Computed values

revPBE run on orthorhombic AlCuIr (space group Imma, #74), P = 12 GPa finished: density of states within about 0.2 eV of the Fermi level = 0.492 states/eV per atom
PBE run on monoclinic NbTaAsP (space group Cm, #8), under biaxial strain of -2.25% in the (010) plane, other dimensions fixed finished: mean distance to the nearest neighbour = 2.522 Å, shortest distance from As to its first shell of neighbours = 2.570 Å, longest distance from As to its first shell of neighbours = 2.593 Å
PBE+D3(BJ) run on In3GaSe4 (space group Pm) finished: mean electron mass = 0.07 electron masses
vdW-DF-C09 run on rhombohedral ZrHfAl4C5 (space group R3m, #160) finished: density of states within about 0.4 eV of the Fermi level = 0.165 states/eV per atom
PBE0 run on tetragonal ZrTiSr2O6 (space group P4/mcc, #124) finished: computed band gap = 4.86 eV
r²SCAN run on ZnSiN2 (space group R3m) finished: elastic Debye temperature = 690.6 K
PBEsol run on GaP finished: computed smallest direct gap = 1.819 eV [observed: smallest direct gap = 2.9 eV (sphalerite)]
SCAN run on hexagonal VHfN2 (space group P-6m2, #187) finished: density of states within about 0.2 eV of the Fermi level = 0.415 states/eV per atom, mean Fermi velocity = 3.432 10⁵ m/s
PBEsol run on cubic AlMn3C (space group Pm-3m, #221), uniaxial strain ε = -0.8% along [110] finished: net moment = 0.79 μB per atom [observed: unstrained AlMn3C (cubic perovskite, Pm-3m): saturation moment per atom = 0.75 μB]
SevenNet-0 (machine-learned potential) run on monoclinic AlScGaInSe6 (space group Cm, #8) (remark: without LO-TO splitting) finished: top optical phonon = 272 cm⁻¹
WC run on monoclinic Al6TaTi (space group C2/m, #12) (remark: doubtful: it includes the strain energy of another functional's geometry) finished: energy of formation = -0.37 eV per atom
optB86b-vdW run on ReMo2WTe8, two-dimensional (2D) nanosheet finished: work function = 4.24 eV